Calculated properties

| Formula | Symmetry | Theory | Remark | Result |
|---|---|---|---|---|
| trigonal RbNaAsH | P3m1 | DFT (r2SCAN) | - | harmonic average of the effective mass of holes over crystal directions 1.076 mₑ |
| tetragonal Rb<sub>2</sub>GeF<sub>4</sub>Br<sub>2</sub> | I4/mmm | MVS | doubtful | harmonic average of the effective mass of holes over crystal directions 3.621 mₑ |
| rhombohedral ZnAlInTiO<sub>6</sub> | R3 | r2SCAN+D3(BJ) | - | harmonic average of the effective mass of holes over crystal directions 1.726 mₑ; highest zone-center phonon frequency of the computed cell 704.1 cm⁻¹; E<sub>mix</sub> (ref. ZnIn<sub>2</sub>TiO<sub>6</sub> and ZnAl<sub>2</sub>TiO<sub>6</sub>, both R3) 29.77 meV per atom |
| Ba3PdO4 | I4/mmm | DFT-PBEsol | doubtful | harmonic average of the effective mass of holes over crystal directions 2.244 mₑ |
| rhombohedral SnGe<sub>4</sub>SiN<sub>8</sub> | R3m | DFT (r2SCAN) | - | harmonic average of the effective mass of holes over crystal directions 0.730 mₑ |
| monoclinic Mg<sub>5</sub>S<sub>2</sub>SeTe<sub>2</sub> | Cm | DFT-PBEsol | - | harmonic average of the effective mass of holes over crystal directions 0.662 mₑ; highest zone-center phonon frequency of the computed cell 343.8 cm⁻¹ |
| monoclinic sodium hafnate (Na<sub>2</sub>HfO<sub>3</sub>) | C2/c | TASK | doubtful | harmonic average of the effective mass of holes over crystal directions 3.245 mₑ |
| rhombohedral Ge<sub>2</sub>BiNbO<sub>6</sub> | R3 | r2SCAN+rVV10 | - | harmonic average of the effective mass of holes over crystal directions 0.776 mₑ |
| Ba2MgS3 | P-3m1 | LMBJ | - | harmonic average of the effective mass of holes over crystal directions 0.759 mₑ |
| tetragonal MgPb<sub>2</sub>ZnSe<sub>4</sub> | P-42m | EV93 | - | harmonic average of the effective mass of holes over crystal directions 0.553 mₑ |
| Ca2AuAs | R3m | mTASK | - | harmonic average of the effective mass of holes over crystal directions 0.950 mₑ |
| monoclinic K<sub>2</sub>LaBiS<sub>4</sub> | P2/m | DFT-PBEsol | doubtful | harmonic average of the effective mass of holes over crystal directions 0.780 mₑ |
| rhombohedral K<sub>2</sub>YTlI<sub>6</sub> | R3 | r2SCAN+D3(BJ)-ATM | - | harmonic average of the effective mass of holes over crystal directions 1.458 mₑ |
| trigonal ScInN<sub>2</sub> | P3m1 | DFT (LDA) | doubtful | harmonic average of the effective mass of holes over crystal directions 0.633 mₑ |
| NaCl-type caesium fluoride | - | DFT (r2SCAN) | - | harmonic average of the effective mass of holes over crystal directions 1.966 mₑ |
| monoclinic Sn<sub>2</sub>Ge<sub>2</sub>SSe<sub>3</sub> | Pm | MS1 | - | harmonic average of the effective mass of holes over crystal directions 0.434 mₑ |